IrTaTiV [F-43m, cubic]
functional: r2SCAN meta-GGA
magnetic moment at the Ti site: -0.23 μ_B
magnetic moment at the Ta site: -0.12 μ_B
magnetic moment at the V site: 1.17 μ_B
magnetic moment at the Ir site: 0.06 μ_B

CrI<sub>2</sub>·2H<sub>2</sub>O [C2/m, monoclinic]
functional: r²SCAN+U+rVV10
magnetic moment at the Cr site: 3.12 μ_B

AlCu<sub>2</sub>MnTe<sub>4</sub> [I-42m, tetragonal]
functional: r²SCAN+rVV10
magnetic moment at the Cu site: -0.11 μ_B
magnetic moment at the Mn site: 4.21 μ_B
magnetic moment at the Te site: -0.06 μ_B

Bi<sub>2</sub>FePd<sub>9</sub> [P4/mmm, tetragonal]
functional: r2SCAN meta-GGA
magnetic moment at the Fe site: 3.63 μ_B